Computed values

We ran r2SCAN on scandium indium iridium oxide (Sc₂InIrO₈) (Cmmm) (at 600 K) and found that its frequency below which heat is carried in 100 nm grains (50%) is 84 cm-1 and its frequency below which heat is carried in 100 nm grains (90%) is 248 cm-1.
Experiment gives BiB3O6 (α, C2) a static permittivity of 13.8 (single crystal, 298 K, eps33 component, constant stress, impedance method). When δ-BiBO is calculated with r2SCAN, the static dielectric constant is 20.0.